| compound | space group | system | functional | remark | result | observed |
|---|---|---|---|---|---|---|
| rhombohedral H4PbNCl3 | R3, no. 146 | - | DFT (PBEsol) | - | calculated minimum direct energy gap 2.897 eV | - |
| monoclinic TaVSi6C8 | Pm, no. 6 | -1.5% [100] uniaxial strain | DFT (PBEsol) | - | reflectivity at 589 nm 31.16 %; index of refraction n for 589 nm light 3.374; imaginary refractive index (589 nm) 0.688; index of refraction n for 193 nm light 3.083; imaginary refractive index (193 nm) 1.688 | - |
| tetragonal MgTaPtAu | I-4m2, no. 119 | - | PET-OMat-S (machine-learned potential) | - | polycrystalline transverse sound velocity 1.861 km/s; Debye temperature derived from elastic moduli 241.5 K | - |
| BaCu3InS4 | Ama2 | - | vdW-DF2 | - | photon energy at which the absorption coefficient reaches 10 μm⁻¹ 2.003 eV; reflectivity at 589 nm 29.14 %; index of refraction n for 589 nm light 3.241; imaginary refractive index (589 nm) 0.555; index of refraction n for 193 nm light 2.060; imaginary refractive index (193 nm) 1.727 | - |
| tetragonal LaCuSi | P4/nmm, no. 129 | - | DFT (PBEsol) | - | calculated electronic band gap 0.00 eV | - |
| 2H delafossite silver aluminum oxide | - | +1.2% isotropic strain within the (11-20) plane | TPSS | - | calculated minimum direct energy gap 2.343 eV | - |
| C10H6S2 | P-1 | at 1.5 GPa | DFT (LDA) | doubtful | hole effective mass m_h* harmonically averaged over directions 2.843 m₀ | - |
| rhombohedral lithium scandium oxide | R-3m, no. 166 | - | SevenNet-l3i5 (machine-learned potential) | - | formation energy from the elements -2.85 eV atom⁻¹ | - |
| hexagonal Ti3Pd2PtIn3 | P-62m, no. 189 | - | v2-sregTM | - | density of states within about 0.2 eV of the Fermi energy 0.523 states/eV per atom; spin polarization near the Fermi level 7.96 %; largest atomic spin magnetic moment 0.423 Bohr magnetons | - |
| orthorhombic Mn3B4 | Immm, no. 71 | - | DFT (PBEsol) | - | calculated electronic band gap 0.00 eV | band gap 0 eV (metallic, no gap) |
| D03 Fe3Ge | - | +1.5% strain along [111], no Poisson relaxation | MACE-MPA-0 (machine-learned potential) | - | strain energy per atom 2.750 meV per atom; uniaxial tensile stress (negative in compression) 4.789 GPa | - |
| monoclinic BaSr2MgTe4 | P2/m, no. 10 | - | B1WC | - | calculated minimum direct energy gap 2.217 eV | - |
| tetragonal SnZn4Se5 | I-4m2, no. 119 | - | hybrid DFT (HSE06) | - | formation energy from the elements -0.68 eV atom⁻¹ | - |
| orthorhombic strontium tin oxide | Imma, no. 74 | - | hybrid DFT (HSE06) | - | photon energy at which the absorption coefficient reaches 10 μm⁻¹ 4.945 eV; reflectivity at 589 nm 9.513 %; index of refraction n for 589 nm light 1.892; imaginary refractive index (589 nm) 0.000; index of refraction n for 193 nm light 2.080; imaginary refractive index (193 nm) 0.240 | - |
| tetragonal Y2In2Ge2N | I4/mmm, no. 139 | - | MS0 | - | density of states within about 0.2 eV of the Fermi energy 0.331 states/eV per atom | - |
| monoclinic Sr2MgNbO6 | C2/m, no. 12 | - | MACE-MPA-0 (machine-learned potential) | - | formation energy from the elements -2.80 eV atom⁻¹ | - |
| V2W4C3N3 | P3m1 | - | DFT (PBEsol) | without LO-TO splitting | maximum zone-center phonon frequency (no LO-TO splitting) 736 1/cm | - |
| rhombohedral BaOsF6 | R-3m, no. 166 | at a pressure of 10 GPa | PBEsol+SOC | - | largest atomic spin magnetic moment 1.076 Bohr magnetons; max. abs. orbital moment on a single atom 0.408 Bohr magnetons | - |
| rhombohedral LiScSeTe | R3m, no. 160 | - | DFT (PBEsol) | - | calculated minimum direct energy gap 1.735 eV | - |
| C6H4INO | P21 | - | r2SCAN+D3(BJ) | doubtful | conduction-band effective mass 2.54 m₀ | - |
| tetragonal MgPdAu6 | I4/mmm, no. 139 | -2.4% isotropic strain within the (001) plane | DFT (PBEsol) | - | reflectivity at 589 nm 62.52 %; imaginary refractive index (589 nm) 3.375; imaginary refractive index (193 nm) 1.532 | - |
| triclinic Sr3LaTa2Fe2O12 | P1, no. 1 | moments aligned ferromagnetically | DFT (PBEsol) | - | magnetic moment per atom 0.45 μB per atom | - |
| trigonal Ta2VSnSe8 | P3m1, no. 156 | -3% [11-20] uniaxial strain | optB86b-vdW+SOC | - | magnetic moment per atom 0.09 μB per atom | - |
| Cs4RbKBi2 | P-6 | - | MACE-MPA-0 (machine-learned potential) | - | polycrystalline transverse sound velocity 0.965 km/s; Debye temperature derived from elastic moduli 83.58 K | - |
| trigonal Mg3Pd4Al2 | P-3m1, no. 164 | - | DFT (PBEsol) | - | formation energy from the elements -0.72 eV atom⁻¹ | - |
| orthorhombic AsOF | Pnma, no. 62 | - | rev-vdW-DF2 | doubtful | unit cell dimension c 5.193 Å | - |
| tetragonal ZrTi2N3 | I4/mmm, no. 139 | - | PBEsol+DMFT | - | maximum PM-phase persistent d-shell moment 0.092 Bohr magnetons; maximum instantaneous local moment of a d shell 1.441 Bohr magnetons; quasi-particle mass in units of the bare band mass 1.181 | - |
| trigonal Ru3CuAl2 | P3m1, no. 156 | - | mBEEF | - | density of states within about 0.2 eV of the Fermi energy 0.839 states/eV per atom | - |
| orthorhombic ordered Ba0.75Sr0.25O | Amm2, no. 38 | - | DFT (r2SCAN) | - | hole effective mass m_h* harmonically averaged over directions 2.077 m₀ | - |
| hexagonal Nb6Sn2As | P-62m, no. 189 | - | PET-MAD-S 1.6 (machine-learned potential) | - | compression modulus 143 GPa | - |
| BaSn2Te3 | P-3m1 | P3m1 order with 17% unlike pairs | vdW-DF3-opt1 | doubtful: it includes the strain energy of another functional's geometry | formation energy from the elements -0.78 eV atom⁻¹ | - |
| orthorhombic HfRhP | Pnma, no. 62 | - | DFT (PBEsol) | - | compression modulus 227 GPa | - |